Calculated properties

Q: What does HSE06 hybrid DFT give for near-interfacial V_O in an amorphous La₂O₃/SiO₂ bilayer, both layers amorphous (z = 1.8 Å into a-La₂O₃ (z = 0 at interface 1), bonding neighbors: 4 La) (remark: one site in one model; the glass itself may hold the carrier; the defect moves or rebonds away from this site; not converged with the cell's size; a lower structure may be missing; this method missed its lab check)?
A: The +2/0 CTL referenced to the VBM of amorphous La₂O₃ is 4.35 eV, the trap level (+2/0) below EC of a-La₂O₃ is 0.38 eV, the +2/0 CTL referenced to the VBM of amorphous SiO₂ is 6.43 eV and the trap level (+2/0) below EC of a-SiO₂ is 1.04 eV.

Q: What does HSE06 hybrid DFT give for interstitial H near the interface of amorphous La2O3 on amorphous HfO2 (2.6 Å into the amorphous HfO2 from interface 1, bonded to 1 O at charge +1, bonded to 1 Hf + 2 La at charge -1) (remark: one site in one model; a metastable level; the H stays a proton, with its electrons on the stack's own atoms; not converged with the cell's size; a charge may be bound only by the small cell; this method missed its lab check)?
A: The +1/0 CTL referenced to the VBM of amorphous La₂O₃ is 4.21 eV, the trap level (+1/0) below EC of a-La₂O₃ is 0.51 eV, the +1/0 CTL referenced to the VBM of amorphous HfO₂ is 4.89 eV and the trap level (+1/0) below EC of a-HfO₂ is 0.66 eV.